Simulation summary

| compound | symmetry | system | theory | remark | result |
|---|---|---|---|---|---|
| c-boron nitride | - | carbon substitutional on boron, 0 charge state, S = 1/2, near-C3v symmetry | PBEsol on HSE06 geometries | this charge is never the stable one | sum of B atomic spin populations 0.26 electrons; sum of C atomic spin populations 0.44 electrons; sum of N atomic spin populations 0.30 electrons |
| zincblende SiGe | - | vacancy–boron defect pair (Vac_{Si}–B_{Si}), ordered alloy, q = -1, S = 1, approximately Cs symmetry | r2SCAN on HSE06 geometries | - | sum of B atomic spin populations 0.01 electrons; sum of Ge atomic spin populations 1.32 electrons; sum of Si atomic spin populations 0.67 electrons |
| beta-silicon nitride | - | carbon–boron defect pair (C_{Si}–B_{Si}), 0 charge state, S = 1/2, symmetry close to C1 | PBEsol on HSE06 geometries | - | sum of B atomic spin populations 0.00 electrons; sum of C atomic spin populations 0.00 electrons; sum of N atomic spin populations 0.97 electrons; sum of Si atomic spin populations 0.03 electrons |
| α-quartz silicon dioxide | P3_221 | nitrogen–boron defect pair (N_{O}–B_{Si}), 0 charge state, S = 1, near-C1 symmetry | HSE06 | the ground state is unsure; HSE06, which gave the structure, may spread the hole too far | sum of B atomic spin populations -0.02 electrons; sum of N atomic spin populations 1.75 electrons; sum of O atomic spin populations 0.25 electrons; sum of Si atomic spin populations 0.02 electrons |
| Si2N2O | Cmc21 | B on Si's site next to a vacancy of N, charge -1, spin 1/2, about C1 symmetry | DD-PBE0 on HSE06 geometries | this charge is never the stable one | sum of B atomic spin populations 0.28 electrons; sum of N atomic spin populations 0.16 electrons; sum of O atomic spin populations 0.09 electrons; sum of Si atomic spin populations 0.47 electrons |
| wurtzite GaN | P63mc | B on Ga's site next to interstitial N, charge +1, spin 1, about Cs symmetry | r2SCAN on HSE06 geometries | - | sum of B atomic spin populations 0.05 electrons; sum of Ga atomic spin populations 0.12 electrons; sum of N atomic spin populations 1.83 electrons |
| 4H-silicon carbide | - | interstitial boron atom, polytype 4H, defect charge 0, total spin 1/2, point group close to Cs | PBEsol on HSE06 geometries | this charge is never the stable one | sum of B atomic spin populations 0.08 electrons; sum of C atomic spin populations 0.58 electrons; sum of Si atomic spin populations 0.34 electrons |
| diamond cubic Si | Fd-3m | B on Si's site next to interstitial Mn, charge +1, spin 5/2, about C3v symmetry | PBEsol on HSE06 geometries | - | sum of B atomic spin populations 0.10 electrons; sum of Mn atomic spin populations 3.26 electrons; sum of Si atomic spin populations 1.64 electrons |
| zircon-type hafnium orthosilicate | - | boron substitutional on silicon, charge +1, spin 1, about C2v symmetry | PBEsol on HSE06 geometries | a lower, rearranged state exists; another electronic state than HSE06's | sum of B atomic spin populations -0.03 electrons; sum of Hf atomic spin populations -0.03 electrons; sum of O atomic spin populations 2.06 electrons; sum of Si atomic spin populations 0.00 electrons |
| m-hafnium dioxide | - | boron substitutional on hafnium, +1 charge state, S = 1, near-C1 symmetry | r2SCAN on HSE06 geometries | a lower, rearranged state exists | sum of B atomic spin populations 0.00 electrons; sum of Hf atomic spin populations -0.06 electrons; sum of O atomic spin populations 2.06 electrons |
| α-quartz GeO2 | P3121 | B on Ge's site, charge +1, spin 1, about C1 symmetry | PBEsol on HSE06 geometries | a lower, rearranged state exists | sum of B atomic spin populations -0.02 electrons; sum of Ge atomic spin populations -0.02 electrons; sum of O atomic spin populations 2.05 electrons |
| diamond (carbon) | - | boron–vacancy pair (Vac_{C}–B_{C}), defect charge -1, total spin 1, approximate point group C3v | HSE06 | - | sum of B atomic spin populations -0.08 electrons; sum of C atomic spin populations 2.08 electrons |